First-principles data

HSE06 on r2SCAN geometries predicts that an In atom (neighbours O at 2.05, 2.10, 2.21, 2.24, 2.25 and 2.50 Å; nearest metal Ga at 3.08 Å; 5.94 Å from the defect) at an O vacancy with one H 2.5 Å away (charge 0; as H on metal; the missing O was bonded to 1 In, 1 Ga and 1 Zn; the metals nearest to the vacant site are In at 2.0 Å, Zn at 2.2 Å, In at 2.6 Å, Ga at 3.1 Å and Zn at 3.1 Å) in amorphous InGaZnO₄ with a low mass density of 5.24 g cm⁻³ (remark: not checked against measurements; a learned potential made the glass; this method's Ga and In couplings were 30 to 70% too small in two measured radicals; the isotropic part lacks core polarization; this form is never the stable one in HSE06) has an a_iso(¹¹⁵In) of 31.9 MHz, a smallest-magnitude principal value of the ¹¹⁵In hyperfine tensor of 31.2 MHz, a ¹¹⁵In A-tensor principal value (middle by absolute value) of 31.4 MHz and a ¹¹⁵In HFCC (largest-magnitude principal component) of 33.2 MHz.